First-principles data

According to optB86b-vdW, the neutral carbon self-interstitial in Hf2CN (R3m) (simulation box of 28 atoms) has a DOS within ~0.4 eV of EF of 0.298 states/eV per atom.

According to r2SCAN meta-GGA, a neutral hafnium vacancy in Mg2HfSnO6 (R3) (simulation box of 40 atoms) has a mean radial displacement of the defect's first coordination shell (positive outward) of 0.195 angstrom and a maximum atomic displacement in the host lattice of 0.274 angstrom.

According to MS-PBEl, a neutral Ga-on-In antisite in In2GaBSb4 (Pmm2) (32-atom cell) has a DOS within ~0.4 eV of EF of 0.072 states/eV per atom.

According to DFT (PBEsol), Mg2GeSiN4 (Pmn21) has an isotropic shear modulus μ (Hill approximation) of 84.01 GPa, a Young's modulus (Voigt–Reuss–Hill average) of 215.7 GPa, an isotropic Poisson ratio (VRH) of 0.284, an aggregate compressional wave velocity VP of 8.539 km s⁻¹ and a transverse elastic wave velocity in the polycrystal of 4.692 km s⁻¹.

At the DFT (PBEsol) level, a (1 1 0) slab of Hf3TaRh2 (P4/mmm) (t_film = 4.6 Å) shows a surface energy of 1.92 J/m².

According to r2SCAN meta-GGA, KInTe2 (I-42d) has a ΔHf of -0.84 eV atom⁻¹.

At the MACE-MPA-0 (machine-learned potential) level, Pd3PtSi4 (Pm) shows a transverse elastic wave velocity in the polycrystal of 2.665 km s⁻¹ and a Debye temperature derived from elastic moduli of 361.6 K.

At the SCAN+rVV10 level, Zn8CdSe9 (Cm) (middle pair) (remark: doubtful: it includes the strain energy of another functional's geometry) shows a pair binding energy (negative = bound) of -0.053 eV.

According to DFT (PBEsol), a (1 0 0) slab of Zr2MoGe2 (P4/mbm) (t_film = 6.8 Å) has an E_vac − EF of 4.02 eV.

At the MS1 level, a (110)-cut slab of V5Cr3 (about 8 Å thick, with titanium in place of the outermost chromium) shows an E_vac − EF of 4.63 eV.

According to DFT (PBEsol), a (0001) slab of cobalt (Co) (P6/mmm) (t_film = 5.6 Å) has a DOS within ~0.2 eV of EF of 1.069 states/eV per atom, a spin polarisation in the vicinity of the Fermi level of -68.80 % and a largest single-site spin moment (m_max) of 2.033 Bohr magnetons.

According to HSE06 hybrid DFT, a neutral fluorine vacancy (site 1 of 3) in MgMoF5 (C2/c) (simulation box of 28 atoms) (remark: not the ground state; doubtful: the run may have ended in a false, metastable or unconverged electronic or spin state) has a theoretical maximum gap around the Fermi energy of 1.528 eV, a theoretical gap between the highest occupied and lowest unoccupied levels of 1.528 eV and a net spin magnetisation per cell of 7 Bohr magnetons.